iron digermanide in No. 225 | r2SCAN with spin–orbit coupling | iron orbital moment m_orb for S ∥ c: 0.059 Bohr magnetons | μ_orb of Fe (spins ∥ a): 0.056 Bohr magnetons
Zr₆ZnN₄ in No. 63 | r²SCAN | colour parameter L*: 78 | CIELAB a* (+ red, − green): 1 | b* (CIELAB color): 3 | colour coordinate C* (CIELAB): 3
BiLaTl₂Se₄ in No. 10 | r2SCAN+rVV10 | mean Tl Bader volume: 31.3 Å³ | mean La Bader volume: 22.1 Å³ | mean Bi Bader volume: 24.4 Å³ | mean Se Bader volume: 34.0 Å³
Ga₃PtSc₄ in No. 25 | r²SCAN | second-order elastic constant C44: 65.7 GPa | second-order elastic constant C55: 34.2 GPa | second-order elastic constant C66: 93.3 GPa
ScCo2Sn in Fm-3m | r²SCAN | interband contribution to ε2 at 3 eV: 12 | interband contribution to ε2 at 5 eV: 10
Ni₁₄FeW in No. 123 | r²SCAN | net magnetization: 0.71 T | Fermi-level spin polarization: -76 %
SrNiCuIn in R3m | r²SCAN | second-order elastic constant C11: 134 GPa | second-order elastic constant C12: 68.9 GPa | second-order elastic constant C13: 18.5 GPa | second-order elastic constant C33: 78.6 GPa | second-order elastic constant C44: 13.7 GPa | second-order elastic constant C14: -2.0 GPa
ordered Hf₀.₁₂₅Ti₀.₈₇₅N in No. 225 | r²SCAN | wavelength of the reflectance dip: 420 nm | reflectance at the dip: 9 %